Relaxed structures from a DFT study of the reaction PH2C(CH3)3(g) → PH2* + C(CH3)3* (dissociative adsorption; the two halves go to the two atoms of one dimer) at whichever two nearby dimer atoms give the lowest path (bare Ge and bare Ge) on clean Ge(001)-2×1

They can include metastable forms and reference structures, such as a clean host or a free molecule. Learned potentials proposed many of the starting structures, and made any amorphous part.

A slab (C4Ge112H43P), relaxed in r2SCAN+rVV10 with the first 64 atoms held:
160
Lattice="16.001 0 0 0 16.001 0 0 0 27.5" pbc="T T F"
H 2 0.829 6
H 6 0.829 6
H 10.001 0.829 6
H 14.001 0.829 6
H 2 3.171 6
H 6 3.171 6
H 10.001 3.171 6
H 14.001 3.171 6
H 2 4.829 6
H 6 4.829 6
H 10.001 4.829 6
H 14.001 4.829 6
H 2 7.171 6
H 6 7.171 6
H 10.001 7.171 6
H 14.001 7.171 6
H 2 8.83 6
H 6 8.83 6
H 10.001 8.83 6
H 14.001 8.83 6
H 2 11.172 6
H 6 11.172 6
H 10.001 11.172 6
H 14.001 11.172 6
H 2 12.83 6
H 6 12.83 6
H 10.001 12.83 6
H 14.001 12.83 6
H 2 15.172 6
H 6 15.172 6
H 10.001 15.172 6
H 14.001 15.172 6
Ge 2 2 7
Ge 6 2 7
Ge 10.001 2 7
Ge 14.001 2 7
Ge 2 6 7
Ge 6 6 7
Ge 10.001 6 7
Ge 14.001 6 7
Ge 2 10.001 7
Ge 6 10.001 7
Ge 10.001 10.001 7
Ge 14.001 10.001 7
Ge 2 14.001 7
Ge 6 14.001 7
Ge 10.001 14.001 7
Ge 14.001 14.001 7
Ge 0 2 8.414
Ge 4 2 8.414
Ge 8.001 2 8.414
Ge 12.001 2 8.414
Ge 0 6 8.414
Ge 4 6 8.414
Ge 8.001 6 8.414
Ge 12.001 6 8.414
Ge 0 10.001 8.414
Ge 4 10.001 8.414
Ge 8.001 10.001 8.414
Ge 12.001 10.001 8.414
Ge 0 14.001 8.414
Ge 4 14.001 8.414
Ge 8.001 14.001 8.414
Ge 12.001 14.001 8.414
Ge 4.066 0 9.825
Ge 7.989 0 9.825
Ge 12.061 0 9.824
Ge 15.988 0 9.825
Ge 4.019 4.001 9.827
Ge 7.941 4 9.825
Ge 12.014 3.995 9.817
Ge 15.939 3.999 9.819
Ge 4.066 8 9.828
Ge 7.988 8.001 9.826
Ge 12.053 8 9.825
Ge 15.986 8.001 9.823
Ge 4.02 12 9.828
Ge 7.941 12.001 9.826
Ge 12.013 12.005 9.817
Ge 15.938 12.003 9.819
Ge 2.033 0.002 11.145
Ge 1.969 4 11.139
Ge 9.977 3.997 11.141
Ge 2.031 8.002 11.143
Ge 1.968 12.004 11.139
Ge 9.977 11.997 11.141
Ge 10.025 7.999 11.157
Ge 10.031 15.999 11.15
Ge 6.033 0 11.333
Ge 14.029 0 11.328
Ge 5.976 4.008 11.34
Ge 13.969 3.994 11.316
Ge 6.033 8.001 11.338
Ge 14.024 8.001 11.32
Ge 5.976 11.994 11.34
Ge 13.968 12.009 11.316
Ge 2 2.003 12.533
Ge 10.001 2 12.535
Ge 1.989 5.998 12.529
Ge 9.981 5.984 12.525
Ge 1.988 10.005 12.529
Ge 9.977 10.012 12.529
Ge 2 14.001 12.532
Ge 9.999 13.995 12.531
Ge 6.002 2.003 12.794
Ge 13.997 2 12.785
Ge 6.011 6.007 12.814
Ge 13.981 5.991 12.766
Ge 6.01 9.995 12.812
Ge 13.979 10.011 12.765
Ge 6.004 13.999 12.796
Ge 13.995 14.002 12.787
Ge 3.913 1.876 14.13
Ge 11.912 1.873 14.129
Ge 0.082 2.127 14.122
Ge 8.089 2.13 14.136
Ge 0.059 5.853 14.106
Ge 8.124 5.877 14.125
Ge 3.899 6.131 14.125
Ge 11.902 6.132 14.1
Ge 3.9 9.877 14.124
Ge 11.9 9.873 14.102
Ge 0.056 10.146 14.105
Ge 8.119 10.124 14.13
Ge 0.082 13.872 14.124
Ge 8.092 13.871 14.134
Ge 3.912 14.131 14.13
Ge 11.909 14.131 14.129
Ge 8.996 0.001 14.918
Ge 3.006 4.003 14.918
Ge 11.016 4.006 14.903
Ge 0.919 8 14.863
Ge 3.005 12.005 14.917
Ge 11.013 11.999 14.907
Ge 0.984 15.999 14.913
Ge 8.911 8 15.13
Ge 3.373 0.003 15.738
Ge 11.384 0.002 15.739
Ge 0.611 4 15.734
Ge 8.636 4.004 15.733
Ge 3.277 8.005 15.698
Ge 11.431 8.002 15.715
Ge 0.61 11.998 15.734
Ge 8.631 11.998 15.738
H 5.963 6.699 16.622
H 5.968 9.291 16.741
P 8.451 7.953 17.455
C 6.06 6.677 17.71
C 6.066 9.21 17.827
H 6.587 5.76 17.987
H 9.126 6.852 18.02
H 5.052 6.638 18.129
H 9.114 9.024 18.087
C 6.78 7.92 18.237
H 5.058 9.213 18.248
H 6.596 10.094 18.19
C 6.941 7.848 19.756
H 7.47 6.943 20.062
H 7.475 8.715 20.148
H 5.949 7.828 20.216

A slab (C4Ge112H43P), relaxed in r2SCAN+rVV10 with the first 64 atoms held:
160
Lattice="16.001 0 0 0 16.001 0 0 0 27.5" pbc="T T F"
H 2 0.829 6
H 6 0.829 6
H 10.001 0.829 6
H 14.001 0.829 6
H 2 3.171 6
H 6 3.171 6
H 10.001 3.171 6
H 14.001 3.171 6
H 2 4.829 6
H 6 4.829 6
H 10.001 4.829 6
H 14.001 4.829 6
H 2 7.171 6
H 6 7.171 6
H 10.001 7.171 6
H 14.001 7.171 6
H 2 8.83 6
H 6 8.83 6
H 10.001 8.83 6
H 14.001 8.83 6
H 2 11.172 6
H 6 11.172 6
H 10.001 11.172 6
H 14.001 11.172 6
H 2 12.83 6
H 6 12.83 6
H 10.001 12.83 6
H 14.001 12.83 6
H 2 15.172 6
H 6 15.172 6
H 10.001 15.172 6
H 14.001 15.172 6
Ge 2 2 7
Ge 6 2 7
Ge 10.001 2 7
Ge 14.001 2 7
Ge 2 6 7
Ge 6 6 7
Ge 10.001 6 7
Ge 14.001 6 7
Ge 2 10.001 7
Ge 6 10.001 7
Ge 10.001 10.001 7
Ge 14.001 10.001 7
Ge 2 14.001 7
Ge 6 14.001 7
Ge 10.001 14.001 7
Ge 14.001 14.001 7
Ge 0 2 8.414
Ge 4 2 8.414
Ge 8.001 2 8.414
Ge 12.001 2 8.414
Ge 0 6 8.414
Ge 4 6 8.414
Ge 8.001 6 8.414
Ge 12.001 6 8.414
Ge 0 10.001 8.414
Ge 4 10.001 8.414
Ge 8.001 10.001 8.414
Ge 12.001 10.001 8.414
Ge 0 14.001 8.414
Ge 4 14.001 8.414
Ge 8.001 14.001 8.414
Ge 12.001 14.001 8.414
Ge 4.067 -0.001 9.825
Ge 7.984 0.004 9.819
Ge 12.058 0 9.825
Ge 15.986 0 9.825
Ge 4.018 4 9.826
Ge 7.941 4 9.825
Ge 12.012 4 9.825
Ge 15.937 4 9.823
Ge 4.067 8.001 9.825
Ge 7.983 7.997 9.819
Ge 12.058 8 9.825
Ge 15.986 8.001 9.825
Ge 4.018 12 9.826
Ge 7.942 12.001 9.822
Ge 12.013 12 9.822
Ge 15.937 12.001 9.822
Ge 2.034 0.001 11.142
Ge 10.021 0.001 11.141
Ge 1.969 4 11.142
Ge 2.033 8.001 11.143
Ge 10.021 7.998 11.14
Ge 1.969 12 11.141
Ge 9.97 11.999 11.144
Ge 9.971 3.999 11.151
Ge 5.976 4.001 11.333
Ge 13.97 3.999 11.329
Ge 6.035 8.003 11.332
Ge 14.029 8.002 11.329
Ge 5.977 12 11.329
Ge 13.972 12.001 11.327
Ge 6.036 15.998 11.332
Ge 14.028 15.999 11.329
Ge 2.006 2.001 12.533
Ge 10.004 1.997 12.538
Ge 2.005 6 12.531
Ge 10.004 6.001 12.534
Ge 2.005 10.002 12.534
Ge 10.012 9.99 12.514
Ge 2.007 14 12.53
Ge 10.01 14.009 12.514
Ge 6.013 1.999 12.792
Ge 14.002 1.998 12.789
Ge 6.014 6.002 12.795
Ge 14.002 6.001 12.789
Ge 6.024 10.004 12.794
Ge 13.997 10.001 12.788
Ge 6.025 13.997 12.795
Ge 13.995 14 12.79
Ge 3.923 1.874 14.125
Ge 11.92 1.868 14.133
Ge 0.089 2.129 14.125
Ge 8.098 2.126 14.14
Ge 0.09 5.869 14.124
Ge 8.101 5.874 14.138
Ge 3.921 6.131 14.124
Ge 11.918 6.133 14.129
Ge 3.925 9.873 14.123
Ge 11.884 9.883 14.078
Ge 0.085 10.127 14.124
Ge 8.12 10.145 14.128
Ge 0.088 13.874 14.12
Ge 8.12 13.858 14.129
Ge 3.925 14.132 14.122
Ge 11.881 14.114 14.079
Ge 0.992 0 14.909
Ge 3.021 4.002 14.913
Ge 11.02 4.001 14.922
Ge 0.991 7.998 14.909
Ge 9.009 8.009 14.906
Ge 3.028 12.003 14.916
Ge 9.006 15.994 14.908
Ge 11.159 11.997 15.139
Ge 3.382 0.001 15.733
Ge 0.63 4 15.737
Ge 8.63 4.001 15.746
Ge 3.381 8.003 15.734
Ge 11.395 8.025 15.713
Ge 0.635 12.002 15.728
Ge 11.392 15.975 15.714
Ge 8.638 11.999 15.773
P 12.466 11.999 17.131
H 13.364 10.911 17.161
H 13.368 13.084 17.156
H 10.057 10.714 18.198
H 10.031 13.259 18.196
H 11.452 9.832 18.845
C 11.704 12.004 18.817
H 11.423 14.174 18.803
C 10.853 10.739 18.946
C 10.838 13.26 18.933
H 13.466 11.136 19.772
H 13.448 12.909 19.771
H 10.385 10.73 19.934
C 12.826 12.016 19.857
H 10.385 13.284 19.927
H 12.381 12.012 20.856

A slab (C4Ge112H43P), relaxed in r2SCAN+rVV10 with the first 64 atoms held:
160
Lattice="16.001 0 0 0 16.001 0 0 0 27.5" pbc="T T F"
H 2 0.829 6
H 6 0.829 6
H 10.001 0.829 6
H 14.001 0.829 6
H 2 3.171 6
H 6 3.171 6
H 10.001 3.171 6
H 14.001 3.171 6
H 2 4.829 6
H 6 4.829 6
H 10.001 4.829 6
H 14.001 4.829 6
H 2 7.171 6
H 6 7.171 6
H 10.001 7.171 6
H 14.001 7.171 6
H 2 8.83 6
H 6 8.83 6
H 10.001 8.83 6
H 14.001 8.83 6
H 2 11.172 6
H 6 11.172 6
H 10.001 11.172 6
H 14.001 11.172 6
H 2 12.83 6
H 6 12.83 6
H 10.001 12.83 6
H 14.001 12.83 6
H 2 15.172 6
H 6 15.172 6
H 10.001 15.172 6
H 14.001 15.172 6
Ge 2 2 7
Ge 6 2 7
Ge 10.001 2 7
Ge 14.001 2 7
Ge 2 6 7
Ge 6 6 7
Ge 10.001 6 7
Ge 14.001 6 7
Ge 2 10.001 7
Ge 6 10.001 7
Ge 10.001 10.001 7
Ge 14.001 10.001 7
Ge 2 14.001 7
Ge 6 14.001 7
Ge 10.001 14.001 7
Ge 14.001 14.001 7
Ge 0 2 8.414
Ge 4 2 8.414
Ge 8.001 2 8.414
Ge 12.001 2 8.414
Ge 0 6 8.414
Ge 4 6 8.414
Ge 8.001 6 8.414
Ge 12.001 6 8.414
Ge 0 10.001 8.414
Ge 4 10.001 8.414
Ge 8.001 10.001 8.414
Ge 12.001 10.001 8.414
Ge 0 14.001 8.414
Ge 4 14.001 8.414
Ge 8.001 14.001 8.414
Ge 12.001 14.001 8.414
Ge 4.064 0 9.824
Ge 7.99 0 9.829
Ge 12.061 0 9.826
Ge 15.986 0 9.827
Ge 4.019 4 9.824
Ge 7.942 3.999 9.824
Ge 12.016 3.997 9.82
Ge 15.943 4 9.822
Ge 4.065 8 9.825
Ge 7.978 8 9.821
Ge 12.05 8 9.82
Ge 15.988 8.001 9.825
Ge 4.021 12 9.826
Ge 7.943 12.002 9.824
Ge 12.017 12.004 9.819
Ge 15.943 12.002 9.822
Ge 2.031 0 11.144
Ge 1.972 4.001 11.142
Ge 9.978 4 11.141
Ge 2.033 8.002 11.145
Ge 10.019 7.999 11.139
Ge 1.973 12.002 11.143
Ge 9.979 11.996 11.14
Ge 10.034 15.999 11.158
Ge 6.03 0 11.333
Ge 14.026 0.001 11.333
Ge 5.974 4.006 11.332
Ge 13.973 3.995 11.322
Ge 6.027 8.001 11.337
Ge 14.02 8.001 11.317
Ge 5.976 11.996 11.334
Ge 13.974 12.008 11.322
Ge 1.998 2.002 12.531
Ge 9.995 2.006 12.543
Ge 2 6 12.533
Ge 9.961 5.995 12.509
Ge 2.001 10.003 12.534
Ge 9.962 10.002 12.509
Ge 1.999 14 12.533
Ge 9.996 13.99 12.539
Ge 5.996 2.003 12.79
Ge 13.998 2.003 12.794
Ge 6.014 5.998 12.801
Ge 14.007 6 12.773
Ge 6.017 10.002 12.802
Ge 14.008 10.003 12.771
Ge 6 13.999 12.792
Ge 13.998 14.001 12.796
Ge 3.908 1.876 14.128
Ge 11.911 1.867 14.14
Ge 0.086 2.127 14.127
Ge 8.078 2.135 14.139
Ge 0.086 5.869 14.126
Ge 8.116 5.911 14.112
Ge 11.893 6.043 14.063
Ge 3.916 6.131 14.127
Ge 3.919 9.874 14.125
Ge 11.895 9.966 14.062
Ge 0.087 10.128 14.125
Ge 8.121 10.089 14.114
Ge 0.086 13.868 14.131
Ge 8.083 13.868 14.135
Ge 3.911 14.129 14.128
Ge 11.91 14.142 14.14
Ge 8.983 0.003 14.917
Ge 3.008 4.007 14.92
Ge 10.956 3.967 14.933
Ge 0.987 7.998 14.915
Ge 3.012 11.999 14.921
Ge 10.956 12.043 14.935
Ge 0.989 15.998 14.916
Ge 8.664 7.999 15.3
Ge 11.178 8.006 15.371
Ge 3.377 0.002 15.74
Ge 11.37 0.004 15.747
Ge 0.613 3.999 15.743
Ge 8.575 4.028 15.735
Ge 3.375 8.003 15.737
Ge 0.616 11.996 15.745
Ge 8.574 11.976 15.739
H 13.929 8.78 16.428
H 13.851 7.01 16.494
C 13.548 7.93 17.004
H 6.446 8.159 16.994
C 12.036 8.006 17.189
H 11.792 5.853 17.449
H 12.022 10.176 17.376
P 7.787 8.126 17.473
H 7.764 6.715 17.655
C 11.646 9.295 17.904
C 11.531 6.788 17.955
H 14.044 7.944 17.982
H 10.564 9.396 18.012
H 10.447 6.81 18.091
H 12.084 9.305 18.909
H 11.989 6.76 18.95

A slab (C4Ge112H43P), relaxed in r2SCAN+rVV10 with the first 64 atoms held:
160
Lattice="16.001 0 0 0 16.001 0 0 0 27.5" pbc="T T F"
H 2 0.829 6
H 6 0.829 6
H 10.001 0.829 6
H 14.001 0.829 6
H 2 3.171 6
H 6 3.171 6
H 10.001 3.171 6
H 14.001 3.171 6
H 2 4.829 6
H 6 4.829 6
H 10.001 4.829 6
H 14.001 4.829 6
H 2 7.171 6
H 6 7.171 6
H 10.001 7.171 6
H 14.001 7.171 6
H 2 8.83 6
H 6 8.83 6
H 10.001 8.83 6
H 14.001 8.83 6
H 2 11.172 6
H 6 11.172 6
H 10.001 11.172 6
H 14.001 11.172 6
H 2 12.83 6
H 6 12.83 6
H 10.001 12.83 6
H 14.001 12.83 6
H 2 15.172 6
H 6 15.172 6
H 10.001 15.172 6
H 14.001 15.172 6
Ge 2 2 7
Ge 6 2 7
Ge 10.001 2 7
Ge 14.001 2 7
Ge 2 6 7
Ge 6 6 7
Ge 10.001 6 7
Ge 14.001 6 7
Ge 2 10.001 7
Ge 6 10.001 7
Ge 10.001 10.001 7
Ge 14.001 10.001 7
Ge 2 14.001 7
Ge 6 14.001 7
Ge 10.001 14.001 7
Ge 14.001 14.001 7
Ge 0 2 8.414
Ge 4 2 8.414
Ge 8.001 2 8.414
Ge 12.001 2 8.414
Ge 0 6 8.414
Ge 4 6 8.414
Ge 8.001 6 8.414
Ge 12.001 6 8.414
Ge 0 10.001 8.414
Ge 4 10.001 8.414
Ge 8.001 10.001 8.414
Ge 12.001 10.001 8.414
Ge 0 14.001 8.414
Ge 4 14.001 8.414
Ge 8.001 14.001 8.414
Ge 12.001 14.001 8.414
Ge 4.066 -0.001 9.826
Ge 7.981 0.005 9.819
Ge 12.055 0 9.825
Ge 15.988 0.001 9.824
Ge 4.014 3.999 9.824
Ge 7.936 3.999 9.821
Ge 12.013 3.999 9.822
Ge 15.938 4 9.823
Ge 4.065 8.002 9.828
Ge 7.985 7.999 9.823
Ge 12.055 8.001 9.828
Ge 15.988 8.001 9.825
Ge 4.018 12 9.826
Ge 7.942 12 9.822
Ge 12.012 12 9.823
Ge 15.939 12 9.823
Ge 2.033 0.001 11.145
Ge 10.017 0.003 11.141
Ge 1.968 4.002 11.145
Ge 9.968 3.996 11.138
Ge 2.032 8.003 11.147
Ge 1.971 11.998 11.143
Ge 9.971 11.995 11.146
Ge 10.021 8.005 11.151
Ge 14.029 -0.001 11.325
Ge 5.97 3.999 11.329
Ge 13.971 3.999 11.326
Ge 6.036 8.006 11.335
Ge 14.029 8.001 11.328
Ge 5.977 12.002 11.33
Ge 13.973 11.998 11.326
Ge 6.035 15.998 11.333
Ge 2.002 2.001 12.535
Ge 10 2.003 12.532
Ge 1.999 6.002 12.534
Ge 9.994 5.993 12.52
Ge 2.007 10.003 12.541
Ge 10.019 9.996 12.537
Ge 2.009 13.999 12.53
Ge 9.998 14.007 12.509
Ge 6.007 2 12.791
Ge 14.003 1.999 12.787
Ge 6.003 5.999 12.789
Ge 14.003 5.998 12.787
Ge 6.029 10.009 12.8
Ge 14.001 9.999 12.792
Ge 6.028 13.998 12.799
Ge 13.996 14 12.784
Ge 3.917 1.875 14.127
Ge 11.917 1.867 14.124
Ge 0.086 2.132 14.128
Ge 8.094 2.132 14.134
Ge 0.087 5.874 14.13
Ge 8.091 5.864 14.124
Ge 3.914 6.131 14.126
Ge 11.908 6.109 14.106
Ge 3.929 9.872 14.127
Ge 11.901 9.876 14.102
Ge 0.087 10.13 14.131
Ge 8.119 10.158 14.147
Ge 0.089 13.881 14.116
Ge 8.121 13.852 14.14
Ge 3.926 14.136 14.122
Ge 11.877 14.112 14.059
Ge 0.99 0.005 14.911
Ge 3.016 4.003 14.917
Ge 11.008 3.99 14.917
Ge 0.99 8.003 14.917
Ge 8.986 8.003 14.879
Ge 3.039 12.006 14.914
Ge 9.003 15.999 14.893
Ge 11.175 11.994 15.146
Ge 3.378 0.001 15.736
Ge 0.625 4.002 15.741
Ge 8.62 4.002 15.744
Ge 3.38 8.003 15.738
Ge 11.357 7.983 15.684
Ge 0.649 12.014 15.718
Ge 11.386 15.977 15.692
Ge 8.66 12.007 15.81
H 13.804 12.791 16.689
H 13.325 9.564 17.041
P 12.509 12.376 17.078
H 14.732 10.5 17.593
H 12.048 13.54 17.729
C 13.767 10.084 17.893
H 11.019 10.023 18.083
C 12.838 11.169 18.443
H 13.943 9.34 18.675
C 11.501 10.578 18.892
H 10.812 11.349 19.243
H 14.451 12.394 19.258
C 13.522 11.922 19.586
H 11.678 9.881 19.715
H 12.872 12.688 20.013
H 13.771 11.21 20.378

A slab (C4Ge112H43P), relaxed in r2SCAN+rVV10 with the first 64 atoms held:
160
Lattice="16.001 0 0 0 16.001 0 0 0 27.5" pbc="T T F"
H 2 0.829 6
H 6 0.829 6
H 10.001 0.829 6
H 14.001 0.829 6
H 2 3.171 6
H 6 3.171 6
H 10.001 3.171 6
H 14.001 3.171 6
H 2 4.829 6
H 6 4.829 6
H 10.001 4.829 6
H 14.001 4.829 6
H 2 7.171 6
H 6 7.171 6
H 10.001 7.171 6
H 14.001 7.171 6
H 2 8.83 6
H 6 8.83 6
H 10.001 8.83 6
H 14.001 8.83 6
H 2 11.172 6
H 6 11.172 6
H 10.001 11.172 6
H 14.001 11.172 6
H 2 12.83 6
H 6 12.83 6
H 10.001 12.83 6
H 14.001 12.83 6
H 2 15.172 6
H 6 15.172 6
H 10.001 15.172 6
H 14.001 15.172 6
Ge 2 2 7
Ge 6 2 7
Ge 10.001 2 7
Ge 14.001 2 7
Ge 2 6 7
Ge 6 6 7
Ge 10.001 6 7
Ge 14.001 6 7
Ge 2 10.001 7
Ge 6 10.001 7
Ge 10.001 10.001 7
Ge 14.001 10.001 7
Ge 2 14.001 7
Ge 6 14.001 7
Ge 10.001 14.001 7
Ge 14.001 14.001 7
Ge 0 2 8.414
Ge 4 2 8.414
Ge 8.001 2 8.414
Ge 12.001 2 8.414
Ge 0 6 8.414
Ge 4 6 8.414
Ge 8.001 6 8.414
Ge 12.001 6 8.414
Ge 0 10.001 8.414
Ge 4 10.001 8.414
Ge 8.001 10.001 8.414
Ge 12.001 10.001 8.414
Ge 0 14.001 8.414
Ge 4 14.001 8.414
Ge 8.001 14.001 8.414
Ge 12.001 14.001 8.414
Ge 4.063 0.002 9.819
Ge 7.989 0.005 9.817
Ge 12.061 0 9.826
Ge 15.982 -0.001 9.828
Ge 4.014 4 9.825
Ge 7.94 4.001 9.823
Ge 12.013 4 9.825
Ge 15.935 4 9.825
Ge 4.064 7.998 9.819
Ge 7.989 7.996 9.817
Ge 12.061 8 9.826
Ge 15.982 8.002 9.828
Ge 4.017 12.001 9.823
Ge 7.949 12.001 9.825
Ge 12.013 12 9.826
Ge 15.935 12.001 9.828
Ge 2.033 0.002 11.139
Ge 10.026 -0.001 11.142
Ge 1.967 4 11.144
Ge 9.97 4 11.148
Ge 2.033 7.999 11.138
Ge 10.026 8.002 11.142
Ge 1.97 12 11.141
Ge 9.976 12 11.157
Ge 6.034 0.007 11.315
Ge 5.972 4.001 11.328
Ge 13.968 4 11.334
Ge 6.035 7.993 11.315
Ge 14.025 8.007 11.34
Ge 5.978 12.001 11.32
Ge 13.968 12.001 11.339
Ge 14.025 15.993 11.341
Ge 2.002 1.999 12.533
Ge 10.002 1.998 12.534
Ge 2.002 6.002 12.531
Ge 10.002 6.002 12.531
Ge 2.014 9.997 12.528
Ge 10.024 9.988 12.53
Ge 2.013 14.003 12.527
Ge 10.024 14.014 12.527
Ge 6.007 2.001 12.785
Ge 13.999 1.997 12.795
Ge 6.007 6.001 12.787
Ge 13.999 6.002 12.796
Ge 6.023 9.991 12.765
Ge 13.992 10.006 12.812
Ge 6.023 14.011 12.766
Ge 13.991 13.994 12.816
Ge 3.921 1.874 14.123
Ge 11.911 1.872 14.134
Ge 0.088 2.125 14.129
Ge 8.09 2.131 14.129
Ge 0.089 5.87 14.129
Ge 8.093 5.873 14.128
Ge 3.919 6.13 14.122
Ge 11.911 6.132 14.134
Ge 3.945 9.856 14.105
Ge 11.882 9.881 14.129
Ge 0.102 10.125 14.123
Ge 8.1 10.132 14.104
Ge 0.102 13.87 14.125
Ge 8.102 13.871 14.102
Ge 3.944 14.148 14.105
Ge 11.879 14.125 14.13
Ge 3.019 4.002 14.912
Ge 11.007 4.002 14.919
Ge 0.997 7.997 14.914
Ge 8.988 8.006 14.905
Ge 3.085 12.002 14.864
Ge 0.996 15.999 14.914
Ge 8.986 15.999 14.903
Ge 11.089 12.002 15.136
Ge 3.391 0 15.733
Ge 11.366 0 15.734
Ge 0.63 3.998 15.738
Ge 8.617 4.002 15.74
Ge 3.391 8.003 15.733
Ge 11.369 8.006 15.734
Ge 0.726 11.997 15.698
Ge 8.569 12.002 15.718
H 14.02 13.299 16.648
H 14.018 10.694 16.688
P 11.552 12.014 17.462
C 13.943 13.281 17.738
C 13.938 10.745 17.776
H 13.414 9.85 18.122
H 10.885 10.934 18.074
H 10.888 13.107 18.054
H 14.959 13.3 18.138
H 13.425 14.187 18.059
H 14.953 10.732 18.181
C 13.229 12.021 18.232
C 13.084 12.045 19.754
H 12.553 11.166 20.124
H 12.559 12.939 20.097
H 14.081 12.049 20.203

A slab (C4Ge112H43P), relaxed in r2SCAN+rVV10 with the first 64 atoms held:
160
Lattice="16.001 0 0 0 16.001 0 0 0 27.5" pbc="T T F"
H 2 0.829 6
H 6 0.829 6
H 10.001 0.829 6
H 14.001 0.829 6
H 2 3.171 6
H 6 3.171 6
H 10.001 3.171 6
H 14.001 3.171 6
H 2 4.829 6
H 6 4.829 6
H 10.001 4.829 6
H 14.001 4.829 6
H 2 7.171 6
H 6 7.171 6
H 10.001 7.171 6
H 14.001 7.171 6
H 2 8.83 6
H 6 8.83 6
H 10.001 8.83 6
H 14.001 8.83 6
H 2 11.172 6
H 6 11.172 6
H 10.001 11.172 6
H 14.001 11.172 6
H 2 12.83 6
H 6 12.83 6
H 10.001 12.83 6
H 14.001 12.83 6
H 2 15.172 6
H 6 15.172 6
H 10.001 15.172 6
H 14.001 15.172 6
Ge 2 2 7
Ge 6 2 7
Ge 10.001 2 7
Ge 14.001 2 7
Ge 2 6 7
Ge 6 6 7
Ge 10.001 6 7
Ge 14.001 6 7
Ge 2 10.001 7
Ge 6 10.001 7
Ge 10.001 10.001 7
Ge 14.001 10.001 7
Ge 2 14.001 7
Ge 6 14.001 7
Ge 10.001 14.001 7
Ge 14.001 14.001 7
Ge 0 2 8.414
Ge 4 2 8.414
Ge 8.001 2 8.414
Ge 12.001 2 8.414
Ge 0 6 8.414
Ge 4 6 8.414
Ge 8.001 6 8.414
Ge 12.001 6 8.414
Ge 0 10.001 8.414
Ge 4 10.001 8.414
Ge 8.001 10.001 8.414
Ge 12.001 10.001 8.414
Ge 0 14.001 8.414
Ge 4 14.001 8.414
Ge 8.001 14.001 8.414
Ge 12.001 14.001 8.414
Ge 4.067 0 9.825
Ge 7.984 0.004 9.819
Ge 12.058 0 9.825
Ge 15.986 0 9.825
Ge 4.018 4 9.826
Ge 7.941 4 9.825
Ge 12.012 4 9.825
Ge 15.937 4 9.824
Ge 4.066 8.001 9.825
Ge 7.983 7.997 9.819
Ge 12.058 8 9.825
Ge 15.986 8.001 9.825
Ge 4.018 12 9.826
Ge 7.942 12.001 9.822
Ge 12.013 12 9.822
Ge 15.937 12.001 9.823
Ge 2.034 0.001 11.143
Ge 10.021 0.001 11.141
Ge 1.969 4 11.142
Ge 2.033 8.001 11.144
Ge 10.02 7.998 11.139
Ge 1.969 12 11.141
Ge 9.97 12 11.143
Ge 9.971 3.998 11.151
Ge 5.976 4.001 11.333
Ge 13.97 4 11.329
Ge 6.035 8.002 11.332
Ge 14.029 8.002 11.328
Ge 5.977 12 11.329
Ge 13.972 12.001 11.326
Ge 6.035 15.998 11.332
Ge 14.028 15.999 11.329
Ge 2.005 2.001 12.534
Ge 10.004 1.997 12.538
Ge 2.005 6 12.531
Ge 10.004 6.001 12.533
Ge 2.004 10.002 12.534
Ge 10.011 9.99 12.514
Ge 2.006 14 12.531
Ge 10.011 14.009 12.514
Ge 6.013 1.999 12.793
Ge 14.002 1.998 12.789
Ge 6.013 6.002 12.795
Ge 14.002 6.001 12.789
Ge 6.023 10.003 12.794
Ge 13.996 10.001 12.788
Ge 6.024 13.998 12.795
Ge 13.994 14 12.791
Ge 3.922 1.874 14.126
Ge 11.92 1.867 14.134
Ge 0.088 2.129 14.125
Ge 8.098 2.126 14.141
Ge 0.089 5.87 14.124
Ge 8.101 5.874 14.138
Ge 3.92 6.131 14.125
Ge 11.918 6.132 14.129
Ge 3.925 9.873 14.123
Ge 11.883 9.884 14.077
Ge 0.084 10.127 14.124
Ge 8.119 10.145 14.128
Ge 0.088 13.874 14.121
Ge 8.119 13.858 14.129
Ge 3.925 14.133 14.122
Ge 11.881 14.114 14.08
Ge 0.991 0.001 14.91
Ge 3.02 4.002 14.914
Ge 11.019 4.001 14.922
Ge 0.99 7.999 14.91
Ge 9.008 8.009 14.906
Ge 3.028 12.003 14.916
Ge 9.006 15.993 14.908
Ge 11.158 11.997 15.139
Ge 3.381 0.001 15.733
Ge 0.628 4 15.737
Ge 8.63 4.001 15.746
Ge 3.38 8.003 15.734
Ge 11.394 8.025 15.711
Ge 0.635 12.002 15.727
Ge 11.391 15.975 15.715
Ge 8.637 12 15.773
P 12.461 11.991 17.133
H 13.351 10.897 17.162
H 13.368 13.07 17.164
H 10.033 10.727 18.188
H 10.037 13.272 18.199
H 11.418 9.825 18.829
C 11.694 11.995 18.817
H 11.437 14.167 18.815
C 10.829 10.738 18.937
C 10.841 13.259 18.938
H 13.441 11.101 19.774
H 13.447 12.874 19.779
H 10.36 10.727 19.924
C 12.812 11.989 19.86
H 10.385 13.283 19.931
H 12.364 11.987 20.858
